Simulation summary

HSE06-D3//r2SCAN+rVV10 run on AlMe2Cl adsorbed on bare amorphous Al2O3, molecularly adsorbed at 0.90 per nm² (remark: not checked against measurements; one small patch, and a learned potential made the glass; at best metastable, as a reacted form is lower in r2SCAN+rVV10) finished: adsorption energy (against half a free [AlMe2Cl]2 molecule) = -2.24 eV
rev-vdW-DF2//r2SCAN+rVV10 run on clean AlN(000-1) with a 2×2 Al-adatom reconstruction, reaction GaCH3(g) → GaCH3* (adsorption of a growth species), 1.00 nm² surface cell (remark: not checked against measurements) finished: adsorption energy (negative if bound) = -2.26 eV
RPBE//r2SCAN+rVV10 run on hydrogen-covered GaN(0001), reaction GaCl(g) → GaCl* (adsorption of a growth species), H coverage of 3/4 monolayer, surface supercell of 1.05 nm² (remark: not checked against measurements) finished: adsorption energy (negative if bound) = -0.88 eV
ωB97M-V//r2SCAN+rVV10 run on BH3 adsorbate on a bare germanium (100) substrate, p(2×2) buckled-dimer surface, molecularly adsorbed at 0.78 per nm² (remark: the same calculation in r2SCAN+rVV10 missed its lab check) finished: adsorption energy (against half a free B2H6 molecule) = -0.40 eV
r2SCAN+rVV10 run on AlCl3 on the bare (10-10) surface of wurtzite ZnO, molecularly adsorbed at 0.75 per nm² (remark: not checked against measurements) finished: adsorption energy (against half a free Al2Cl6 molecule) = -3.03 eV
rev-vdW-DF2//r2SCAN+rVV10 run on AlMe2Cl adsorbed on bare α-quartz SiO2(0001), closed by siloxane bridges, molecularly adsorbed at 0.70 per nm² (remark: not checked against measurements) finished: adsorption energy (against half a free [AlMe2Cl]2 molecule) = 0.16 eV
RPBE on rescaled rev-vdW-DF2 geometries run on atomic O on the Al-terminated θ-CuAl2(001) surface, 1.4 O atoms per nm², energetically preferred site (remark: the same calculation in rev-vdW-DF2 missed its lab check on pure metals) finished: adsorption energy (O taken from gaseous H2O minus H2, negative if exothermic) = -1.68 eV
RPBE on rescaled rev-vdW-DF2 geometries run on surface-bound O atom on a slab of Al3Sc(111) with Al and Sc in the top layer, 1.1 O atoms per nm², energetically preferred site (remark: the same calculation in rev-vdW-DF2 missed its lab check on pure metals) finished: adsorption energy (O taken from gaseous H2O minus H2, negative if exothermic) = -1.81 eV
r2SCAN+rVV10 run on AlMe2Cl adsorbed on TiN(111), with a full layer of NH in the places of the next N, molecularly adsorbed at 1.08 per nm² (remark: not checked against measurements; an idealized termination; a bond of the surface opens) finished: adsorption energy (against half a free [AlMe2Cl]2 molecule) = -0.78 eV
RPBE-D3(0) on r2SCAN+rVV10 geometries run on one Ne atom on free-standing monolayer h-BN with a divacancy (remark: r2SCAN+rVV10 missed its lab check on the few such cases measured) finished: adsorption energy (in its physisorption well, negative if bound) = -0.034 eV, energy relative to the free gas (in its well within the opening) = -0.031 eV
r2SCAN+rVV10 run on clean Si(001)-2×1, with its top layer of As, reaction As2(g) → As2* (adsorption of a growth species), 2.36 nm² cell (remark: not checked against measurements; includes a rearrangement of the surface) finished: adsorption energy (negative if bound) = -0.52 eV
BEEF-vdW on rescaled rev-vdW-DF2 geometries run on atomic F on the Si-terminated tetragonal MoSi2(112) surface, 1.2 F atoms per nm², energetically preferred site (remark: the same calculation in rev-vdW-DF2 missed its lab check on pure metals) finished: adsorption energy (F taken from gaseous HF minus ½ H2, negative if exothermic) = -1.75 eV
rev-vdW-DF2 on r2SCAN+rVV10 geometries run on one O2 molecule on free-standing pristine monolayer 1H-MoS2 (remark: r2SCAN+rVV10 missed its lab check on the few such cases measured; the gas may also react with the sheet) finished: adsorption energy (in its physisorption well, negative if bound) = -0.096 eV
RPBE-D3(0) on r2SCAN+rVV10 geometries run on one He atom on free-standing pristine monolayer 1T-PtSe2 (remark: r2SCAN+rVV10 missed its lab check on the few such cases measured) finished: adsorption energy (in its physisorption well, negative if bound) = -0.018 eV
HSE06-D3(BJ)//r2SCAN+rVV10 run on (111)B-oriented GaAs with a clean 2×2 surface, reaction GaCl(g) → GaCl* (adsorption of a growth species), 1.66 nm² surface cell (remark: not checked against measurements; a bond of the slab itself opens) finished: adsorption energy (negative if bound) = -1.31 eV
rev-vdW-DF2//r2SCAN+rVV10 run on AlCl3 adsorbate on a (111) diamond face whose top carbon atoms each carry one hydrogen atom, molecularly adsorbed at 1.14 per nm² (remark: not checked against measurements) finished: adsorption energy (against half a free Al2Cl6 molecule) = 0.22 eV